Simulation summary

DFT (r2SCAN) gives the (110) surface of tetragonal Ba3O(O2)2 [I4mm, No. 107] a specific surface energy of 0.5 J m-2. DFT (r2SCAN) predicts that the (110) surface of monoclinic NbV2O6 [P2_1, No. 4] has a specific surface energy of 0.9 J m-2. r²SCAN+rVV10 predicts that the (21-31) surface of rhombohedral KIn3Cl4 [R3m, No. 160] has a specific surface energy of 0.3 J m-2. DFT (r2SCAN) predicts that the (0001) surface of hexagonal CsTi2TaS6 [P-62m, No. 189] has a specific surface energy of 0.2 J m-2. DFT (r2SCAN) gives the (01-11) surface of trigonal Ac2O3 [P-3m1, No. 164] a specific surface energy of 0.7 J m-2. r²SCAN+rVV10 predicts that the (101) surface of CuPN2 [I-42d] (remark: may be polar) has a specific surface energy of 2.0 J m-2. DFT (r2SCAN) gives the (0001) surface of hexagonal CsTa3S6 [P6_3/mcm, No. 193] a specific surface energy of 0.2 J m-2. r²SCAN+rVV10 gives the (101) surface of tetragonal ordered Zr0.5Ti0.5O2 [I-4m2, No. 119] a specific surface energy of 1.0 J m-2. DFT (r2SCAN) predicts that the (10-17) surface of Be4Si3BC3N [R3m] (remark: may be polar) has a specific surface energy of 2.5 J m-2. r²SCAN+rVV10 predicts that the (10-10) surface of Y2Ni12P7 [P-6] (no spin) has a specific surface energy of 1.6 J m-2. r²SCAN+rVV10 gives the (102) surface of tetragonal Cs2PdI4 [P4/mmm, No. 123] (remark: may be polar) a specific surface energy of 0.2 J m-2. DFT (r2SCAN) gives the (100) surface of cubic Cu6HfWTe4Se4 [F-43m, No. 216] a specific surface energy of 0.4 J m-2.